Task: estimate the r²SCAN+rVV10 shifted to the HSE06 gap result for RbTl2Br3 (space group Immm).
Answer: real part of the refractive index for E ∥ a at 589 nm 2.06, n_b(589 nm) 2.10 and refractive index n in the crystallographic c direction at λ = 589 nm 2.05

Q: What does r²SCAN+rVV10 shifted to the HSE06 gap give for AlGeSe (space group R3̄m)?
A: The n_⊥c (λ = 589 nm) is 3.19 and the refractive index n in the crystallographic c direction at λ = 589 nm is 3.10.

Q: What does r²SCAN shifted to the HSE06 gap with spin–orbit coupling give for Tl₃YI₆ (space group C2)?
A: The refractive index n for 589 nm light polarised at 36° to the c axis is 2.31, the refractive index at 589 nm for light polarized at 13° to a is 2.43 and the n_b(589 nm) is 2.46.

Q: What does r²SCAN shifted to the HSE06 gap give for BaSbS₂F (space group P4/nmm)?
A: The n_⊥c (λ = 589 nm) is 2.05 and the refractive index n in the crystallographic c direction at λ = 589 nm is 2.77.

Q: What does r²SCAN+rVV10 shifted to the HSE06 gap give for SiSF2 (space group Pnna)?
A: The real part of the refractive index for E ∥ a at 589 nm is 1.73, the n_b(589 nm) is 1.73 and the refractive index n in the crystallographic c direction at λ = 589 nm is 1.62.

Q: What does r²SCAN+rVV10 shifted to the HSE06 gap give for Na2BaSrBr6 (space group R3)?
A: The n_⊥c (λ = 589 nm) is 1.75 and the refractive index n in the crystallographic c direction at λ = 589 nm is 1.73.

Task: estimate the r²SCAN+U shifted to the HSE06 gap result for AlNbVO₆ (space group P4₂nm).
Answer: n_⊥c (λ = 589 nm) 2.35 and refractive index n in the crystallographic c direction at λ = 589 nm 2.41

Task: estimate the r²SCAN+rVV10 shifted to the HSE06 gap result for C4H4N6S2 (space group C2/c).
Answer: refractive index at 589 nm for light polarized at 10° to a 1.76, n_b(589 nm) 1.89 and refractive index n for 589 nm light polarised at 22° to the c axis 2.02

Q: What does r²SCAN+rVV10 shifted to the HSE06 gap give for KLiOsBr6 (space group P-31c)?
A: The n_⊥c (λ = 589 nm) is 1.91 and the refractive index n in the crystallographic c direction at λ = 589 nm is 1.97.

Task: estimate the r²SCAN shifted to the HSE06 gap result for Nd₂Mo₄O₁₅ (space group P1̄).
Answer: refractive index at 589 nm for light polarized at 24° to a 2.05, refractive index n for 589 nm light polarised at 39° to the c axis 2.07 and real part of the refractive index at 589 nm with the electric field 47° off the b axis 2.10

Q: What does r²SCAN shifted to the HSE06 gap give for RaIn₂F₈ (space group C2/m)?
A: The refractive index n for 589 nm light polarised at 36° to the c axis is 1.59, the refractive index at 589 nm for light polarized at 28° to a is 1.60 and the n_b(589 nm) is 1.61.

Task: estimate the r²SCAN+U shifted to the HSE06 gap result for Gd₄Cr₄O₁₁ (space group P1).
Answer: refractive index n for 589 nm light polarised at 3° to the c axis 2.34, refractive index at 589 nm for light polarized at 43° to a 2.37 and real part of the refractive index at 589 nm with the electric field 44° off the b axis 2.74

Task: estimate the r²SCAN+rVV10 shifted to the HSE06 gap result for C₁₅H₁₇N₃O₂ (space group P2₁).
Answer: refractive index at 589 nm for light polarized at 17° to a 1.63, n_b(589 nm) 1.80 and refractive index n for 589 nm light polarised at 13° to the c axis 1.91

Task: estimate the r²SCAN shifted to the HSE06 gap result for MgSnO3 (space group Pnma).
Answer: real part of the refractive index for E ∥ a at 589 nm 1.92, n_b(589 nm) 1.92 and refractive index n in the crystallographic c direction at λ = 589 nm 1.91

Q: What does r²SCAN+rVV10 shifted to the HSE06 gap give for C₁₇H₁₄N₂O₂ (space group P1̄)?
A: The real part of the refractive index at 589 nm with the electric field 48° off the b axis is 1.71, the refractive index n for 589 nm light polarised at 9° to the c axis is 1.87 and the refractive index at 589 nm for light polarized at 31° to a is 2.02.

Q: What does r²SCAN+U shifted to the HSE06 gap give for CaInMoF₆ (space group P3̄1c)?
A: The n_⊥c (λ = 589 nm) is 1.68 and the refractive index n in the crystallographic c direction at λ = 589 nm is 1.66.